Calculated properties

Compound & System & Method & Remark & Minimum interatomic distance between Mo of the adsorbed molecule and Pt of the substrate surface [angstrom] & Minimum interatomic distance between C of the adsorbed molecule and Pt of the substrate surface [angstrom] & max. Δd/d0 of the molecule's Mo-C bonds on adsorption [%] & net charge of the adsorbed molecule by Bader charge analysis [e] \\
\hline
clean Pt(111) surface & tricarbonyl(cycloheptatriene)molybdenum adsorbed, 1.07 nm² cell & r2SCAN+rVV10 & a lower, reacted state exists; crowded by its periodic images; its electronic state is in doubt; the adsorbed molecule has a nearly broken bond & 2.39 & 2.05 & 102 & 0.31 \\